When a (010)-oriented Sc5SnTe5 surface (C2/m, monoclinic) is calculated with r2SCAN+rVV10, the electron work function is 3.99 eV.
When the (102) surface of RuO2 (I41/amd) is calculated with DFT (r2SCAN), the electron work function is 5.29 eV. Measurements on RuO2 (P42/mnm) find a work function of 4.9 eV.
When a (10-2)-oriented Hg4In5Te surface (C2/m, monoclinic) is calculated with r2SCAN+rVV10, the electron work function is 4.06 eV.
When the (11-20) surface of La3HfSb5 (P63/mcm) is calculated with DFT (r2SCAN), the electron work function is 3.44 eV.
We ran r2SCAN+rVV10 on the (10-14) surface of Sb2AsTe (R-3m) and found that its electron work function is 4.45 eV.
We ran DFT (r2SCAN) on a (011)-oriented LiY6Ni2 surface (Immm, orthorhombic) and found that its electron work function is 2.96 eV.
When a (210)-oriented CsCl-type YMg surface is calculated with DFT (r2SCAN), the electron work function is 3.29 eV.
When a (081)-oriented Li6Sr5 surface (Cmmm, orthorhombic) is calculated with DFT (r2SCAN), the electron work function is 2.73 eV.